First-principles data

crystal; system; functional; remark; Zn 2p chemical shift in binding energy, referenced to the average of all Zn sites in the defect-free film [eV]
amorphous InGaZnO4 (cooled at 270 K/ps); "Zn atom (neighbours O at 1.91, 1.95 and 2.00 Å; H at 1.69 Å; nearest metal Zn at 3.02 Å; 1.69 Å from the defect) at an O vacancy holding one H (charge -1; as H on metal; the missing O was bonded to 2 In and 2 Zn; nearest metals Zn at 1.7 Å, Zn at 1.9 Å, In at 2.7 Å, In at 2.7 Å and Ga at 3.2 Å)"; LAK ΔSCF on r2SCAN geometries; "not checked against measurements; a learned potential made the glass; metals trap two of the electrons, and in HSE06 such forms are almost never as stable as charge +1; includes a lasting rearrangement of the glass; without the cell's charged background, about 0.2 eV higher per unit of positive charge"; 0.03